Simulation summary

Within r2SCAN, In<sub>8</sub>IrO<sub>8</sub> [Fm-3m] is found to have an electrons per atom (filled shells, O 2p) of 4.9 and a band centre from the Fermi level (filled shells, O 2p) of -3.60 eV. Within r2SCAN, Mg<sub>4</sub>ScNb<sub>3</sub>N<sub>8</sub> [R-3m] is found to have an electrons per atom (filled shells, Sc 3d) of 1.5, a band centre from the Fermi level (filled shells, Sc 3d) of -4.35 eV, an electrons per atom (filled shells, Nb 4d) of 3.1, a band centre from the Fermi level (filled shells, Nb 4d) of -4.88 eV, an electrons per atom (filled shells, N 2p) of 4.4 and a band centre from the Fermi level (filled shells, N 2p) of -4.36 eV.